| crystal | space group | method | remark | E_form [eV per atom] |
|---|---|---|---|---|
| Cu₃IrMg₄ | P4/mmm | r2SCAN | - | -0.15 |
| Al₂Ru | Fm3̄m | PBEsol | - | -0.29 |
| ScAgFr₂Br₂Cl₄ | I4/mmm | PBEsol | - | -1.76 |
| ordered AlP₀.₂₅As₀.₇₅ | P3m1 | PET-OMat-S (machine-learned potential) | - | -0.51 |
| Ti₃WN₄ | P3m1 | AM05 | doubtful: it includes the strain energy of another functional's geometry | -1.05 |
| BaMg2P2O8 | P-3 | PBEsol | - | -2.81 |
| PdRhAs | F4̄3m | r2SCAN | - | -0.42 |
| Ta₃Ti₃C₄Si₂ | P3m1 | vdW-DF-cx | doubtful: it includes the strain energy of another functional's geometry | -0.85 |
| Ca2Pd2Sn | Immm | vdW-DF-cx | doubtful: it includes the strain energy of another functional's geometry | -0.78 |
| Ga₄Mg₄PN₃ | I4mm | PBEsol | - | -0.38 |
| SnCdLi₂Se₄ | I4̄2m | r2SCAN | - | -0.93 |
| Sc₄SiSeS₂ | P2/m | MS-PBEl | doubtful: it includes the strain energy of another functional's geometry | -1.54 |
| HfSi₂GeSe₈ | Cmm2 | LDA | doubtful: it includes the strain energy of another functional's geometry | -0.30 |
| AlIn₄Ir₄B | C2/m | N12 | - | -0.36 |
| PtCo₂Ni | P4/mmm | RPA@PBEsol | doubtful: it includes the strain energy of another functional's geometry | -0.13 |
| InCuNiNb | F4̄3m | RPA@r2SCAN | - | -0.11 |
| Mo₂TaSiC₄ | P3m1 | TM | - | 0.13 |
| Sn4AsSbBr2 | P2/m | r2SCAN+rVV10+SOC | - | -0.31 |
| LaHI₂ | R3m | PBEsol+D3 | - | -1.60 |
| ordered MgTe₀.₅S₀.₅ | Pm | PBEsol | - | -1.10 |
| InGa5As6 | P31m | LDA | doubtful: it includes the strain energy of another functional's geometry | -0.29 |
| MgFeNi2C | P4/mmm | LDA | - | -0.18 |
| Mg₃ZnSeTeS₂ | Pmm2 | LDA | doubtful: it includes the strain energy of another functional's geometry | -1.07 |
| HfNbV2C4 | P2/m | PBEsol | - | -0.61 |